Computed values

* amorphous MoO3 with an OH density of 4.1 nm⁻², as a model of native Mo oxide, reaction [C6H6N]* + MoO2Cl2 → Cl* + [C6H6N]MoO2Cl at a full inhibitor layer of aniline (bound by aniline + OH* → C6H6N* + H2O; 2.7 per nm²), 1.46 nm² cell, gas at 10 Pa: transition-state theory on HSE06-D3(BJ)//r2SCAN+rVV10 (remark: not checked against measurements; an unconfirmed saddle; its electronic state is in doubt; one patch of a glass that a learned potential made; with estimated vibrations) log10 of the net rate per site in s⁻¹ at 250 °C, ignoring competing reactions -5.3, log10 of the net rate per site in s⁻¹ at 400 °C, ignoring competing reactions -4.3, log10 of the net rate per site in s⁻¹ at 550 °C, ignoring competing reactions -3.7
* amorphous InGaZnO4 with 6.9×10¹⁴ OH/cm², reaction [C4H9S]* + Hf(NMe2)4 → NMe2* + [C4H9S]Hf(NMe2)3 (Hf(NMe2)4 = tetrakis(dimethylamido)hafnium) at a full inhibitor layer of butanethiol (bound by BuSH + OH* → C4H9S* + H2O; 5.2 per nm²), 1.16 nm² cell: rev-vdW-DF2//r2SCAN+rVV10 (remark: not checked against measurements; a higher saddle may lie on the way; from a constrained structure, not a true saddle; one patch of a glass that a learned potential made; the slab has a lower form) E_TS relative to the separated reactants 1.85 eV, activation energy from the adsorbed state 2.51 eV